Simulation summary

r²SCAN+rVV10 predicts that ordered Cs₁.₅Rb₀.₅WS₄ in P3̄m1 has a m*_DOS (electrons) of 3.3 m₀, an electron effective density of states (Nc) at room temperature of 1.5e+20 per cm³, an energy difference between the first and second conduction bands of 0.14 eV, a hole eff. mass of 3.4 m₀, a m_dh* of 12 m₀ and a N_v at room temperature of 1.1e+21 per cm³.
r2SCAN predicts that La₃Sc₂Ag₃ in Immm has a calculated bandgap energy of 0.00 eV.
r2SCAN predicts that TiCr4Al in F-43m has a formation enthalpy of 0.12 eV/atom.
r²SCAN+rVV10 gives Ra₂AgCl₆ in P2₁/c a mean atoms-in-molecules (AIM) basin volume for Ag of 16.8 Å³, a mean atoms-in-molecules (AIM) basin volume for Ra of 29.7 Å³ and a mean atoms-in-molecules (AIM) basin volume for Cl of 31.6 Å³.
r2SCAN predicts that TaFe3 in R3m has a mean atoms-in-molecules (AIM) basin volume for Ta of 15.1 Å³ and a mean atoms-in-molecules (AIM) basin volume for Fe of 12.5 Å³.
r2SCAN gives Sc₂ZrP₂ in P4/mbm an ε_1 at 633 nm of 7.0 and an optical dielectric constant (imaginary part, 633 nm) of 16.
r2SCAN predicts that Ca₂Y in P3̄m1 has a (ρλ)_max (worst transport axis) of 29.5 ×10⁻¹⁶ Ω m².
r2SCAN gives AgCrO4 in Cmcm a logarithmic derivative of the magnetic moment with respect to volume of 0.53 and an inverse volume compressibility of 39.2 GPa.
r2SCAN predicts that Sc₂NbN₃ in Pnma has a cell volume per atom of 11.0 Å3/atom.
r²SCAN+rVV10 shifted to the HSE06 gap predicts that B1 cesium chloride has a long-wavelength index of refraction of 1.58, a high-frequency dielectric constant of 2.48, an index of refraction at 589 nm of 1.59, an Abbe number of 49, an E_onset (direct absorption, α = 1/μm) of 6.33 eV and a calculated E_onset − E_g of 0.08 eV. When it is measured, the refractive index is 1.543 (rock-salt, at 486 nm, high-temperature phase). When CsCl (phase not stated) is measured, the electronic permittivity is 2.6 (square of refractive index, labelled sodium D line).
r²SCAN+rVV10 predicts that C₃₂H₃₂N₂O₂ in P1̄ has a bulk modulus K of 14 GPa.
r2SCAN predicts that Ba₂GaSi in Amm2 has a dip position in the reflection spectrum of 620 nm and a reflectivity at the dip wavelength of 39 %.
r2SCAN gives Sc₃Ir₂Zn₃ in P6̄2m a N(E_F) of 0.78 per eV per atom.
r²SCAN+rVV10 predicts that InAlS₃ in Cmc2₁ has a stiffness coefficient c11 of 111 GPa, a stiffness coefficient c12 of 22.6 GPa, a stiffness coefficient c13 of 47.8 GPa, a stiffness coefficient c22 of 45.6 GPa, a stiffness coefficient c23 of 11.6 GPa and a stiffness coefficient c33 of 172 GPa.
r2SCAN predicts that BaNi₂Ge₂ in Pnma has an electric field gradient (EFG) V_zz at barium nuclei of -11.9 ×10²¹ V/m², an EFG asymmetry (Ba) of 0.98, a magnitude of the Ba quadrupole coupling constant of 67.9 MHz, a maximum barium nuclear quadrupole resonance (NQR) frequency of 39.0 MHz, an electric field gradient (EFG) V_zz at nickel nuclei of 2.53 ×10²¹ V/m² and an EFG asymmetry (Ni) of 0.87.
r2SCAN gives Mg2Cu3In in P63/mmc a magnitude of the Cu quadrupole coupling constant of 20.1 MHz, a maximum copper nuclear quadrupole resonance (NQR) frequency of 10.3 MHz, an electric field gradient (EFG) V_zz at indium nuclei of -7.66 ×10²¹ V/m², an EFG asymmetry (In) of 0.00, a magnitude of the In quadrupole coupling constant of 143 MHz and a maximum indium nuclear quadrupole resonance (NQR) frequency of 23.8 MHz.